When perovskite SrTiO3 with 1 Nb for Ti and 1 N for O in 4 formula units (lowest arrangement found, stress-free, space group P4) is calculated with r2SCAN+rVV10 (remark: not checked against measurements), the O contribution to the valence band maximum is 0.60, the N contribution to the valence band maximum is 0.31, the Nb contribution to the valence band maximum is 0.05, the relative contribution of Ti orbitals to the CB edge is 0.76 and the relative contribution of Nb orbitals to the CB edge is 0.19.

When an isolated neutral Mg–Nb atom pair (energy: CM frame, scattering: classical, potential: repulsive part, state: lowest found) is calculated with scalar-relativistic MP2 (remark: not checked against measurements), the cross section for momentum transfer at an energy of 100 eV is 3.70 Å².

We ran r2SCAN+rVV10//rev-vdW-DF2 on a (1 0 1) slab of HfSi (hafnium monosilicide) [Pnma] (outer planes as cut: Hf/Hf/HfSi/Si at depths of 0.0/0.4/1.5/1.9 Å, axes: 6.9 × 3.8 × 5.2 Å) (remark: not checked against measurements) and found that its workfunction is 3.78 eV.

When the reaction [C6H4N3]* + MoO2Cl2 → Cl* + [C6H4N3]MoO2Cl at a full inhibitor layer of benzotriazole (bound by benzotriazole + OH* → C6H4N3* + H2O; 3.6 per nm²) on amorphous Al2O3 with 7.2 OH per nm² (1.11 nm² cell) is calculated with ωB97M-V//r2SCAN+rVV10 (remark: not checked against measurements; one patch of a glass that a learned potential made; the slab has a lower form), the reaction energy to the adsorbed products, relative to the separated reactants is -0.32 eV and the overall reaction energy, separated reactants to separated products is 0.96 eV.